Calculated properties

Ag$_3$Au$_2$La$_3$ (No. 189) | r²SCAN | unscreened plasma energy of the conduction electrons: 3.57 eV | unscreened plasma energy (minimum over polarisation directions): 3.50 eV | lowest plasmon energy: 11.10 eV | −Re(ε)/Im(ε) at a wavelength of 633 nm: 0.41 | total solar absorptance of an opaque surface: 39 % | T$_{lum}$ (film thickness 10 nm): 37 %
Ir$_6$VW (No. 123) | r²SCAN | unscreened plasma energy of the conduction electrons: 5.58 eV | total solar absorptance of an opaque surface: 33 % | T$_{lum}$ (film thickness 10 nm): 9 % | hyperbolic bandwidth: 0.00 eV | average interband ε₂ between 800 and 2500 nm: 56
OPPaTc (No. 129) | r²SCAN | unscreened plasma energy of the conduction electrons: 2.09 eV | unscreened plasma energy (minimum over polarisation directions): 0.91 eV | lowest plasmon energy: 18.09 eV | −Re(ε)/Im(ε) at a wavelength of 633 nm: 0.08 | total solar absorptance of an opaque surface: 48 % | T$_{lum}$ (film thickness 10 nm): 30 %
Ag$_5$Cl$_8$Li (No. 82) | r²SCAN | unscreened plasma energy of the conduction electrons: 1.80 eV | unscreened plasma energy (minimum over polarisation directions): 1.15 eV | lowest plasmon energy: 1.65 eV | extent of the optically clear region above the plasmon energy: 3.18 eV | total solar absorptance of an opaque surface: 78 % | T$_{lum}$ (film thickness 10 nm): 89 %
Zr2Pt4Zn3 (C2/m) | r²SCAN | unscreened plasma energy of the conduction electrons: 3.76 eV | unscreened plasma energy (minimum over polarisation directions): 2.61 eV | lowest plasmon energy: 14.23 eV | −Re(ε)/Im(ε) at a wavelength of 633 nm: 0.01 | total solar absorptance of an opaque surface: 44 % | T$_{lum}$ (film thickness 10 nm): 23 %
VCrB (Cmcm) | r²SCAN | unscreened plasma energy of the conduction electrons: 1.97 eV | unscreened plasma energy (minimum over polarisation directions): 1.50 eV | lowest plasmon energy: 11.88 eV | total solar absorptance of an opaque surface: 42 % | T$_{lum}$ (film thickness 10 nm): 14 % | hyperbolic bandwidth: 0.00 eV
Au$_6$Cu$_5$Ti (No. 71) | r²SCAN | unscreened plasma energy of the conduction electrons: 4.28 eV | unscreened plasma energy (minimum over polarisation directions): 2.92 eV | −Re(ε)/Im(ε) at a wavelength of 633 nm: 0.50 | total solar absorptance of an opaque surface: 31 % | T$_{lum}$ (film thickness 10 nm): 17 % | hyperbolic bandwidth: 0.00 eV
EuZn$_5$ (No. 191) | r²SCAN | unscreened plasma energy of the conduction electrons: 4.59 eV | unscreened plasma energy (minimum over polarisation directions): 4.42 eV | lowest plasmon energy: 12.03 eV | −Re(ε)/Im(ε) at a wavelength of 633 nm: 0.07 | total solar absorptance of an opaque surface: 36 % | T$_{lum}$ (film thickness 10 nm): 20 %
Cu$_2$SiZr (No. 63) | r²SCAN | unscreened plasma energy of the conduction electrons: 3.34 eV | unscreened plasma energy (minimum over polarisation directions): 2.92 eV | lowest plasmon energy: 17.16 eV | total solar absorptance of an opaque surface: 47 % | T$_{lum}$ (film thickness 10 nm): 22 % | hyperbolic bandwidth: 0.00 eV
Yb4Ni6Al23 (C2/m) | r²SCAN | unscreened plasma energy of the conduction electrons: 3.04 eV | unscreened plasma energy (minimum over polarisation directions): 1.82 eV | lowest plasmon energy: 15.93 eV | −Re(ε)/Im(ε) at a wavelength of 633 nm: 0.03 | total solar absorptance of an opaque surface: 39 % | T$_{lum}$ (film thickness 10 nm): 18 %
AsBa$_2$Pd$_6$Si (No. 166) | r²SCAN | unscreened plasma energy of the conduction electrons: 2.98 eV | unscreened plasma energy (minimum over polarisation directions): 2.49 eV | lowest plasmon energy: 10.59 eV | total solar absorptance of an opaque surface: 51 % | T$_{lum}$ (film thickness 10 nm): 29 % | hyperbolic bandwidth: 0.00 eV
La6RuPdPt2 (R3) | r²SCAN | unscreened plasma energy of the conduction electrons: 2.08 eV | unscreened plasma energy (minimum over polarisation directions): 2.00 eV | lowest plasmon energy: 10.47 eV | −Re(ε)/Im(ε) at a wavelength of 633 nm: 0.03 | total solar absorptance of an opaque surface: 45 % | T$_{lum}$ (film thickness 10 nm): 29 %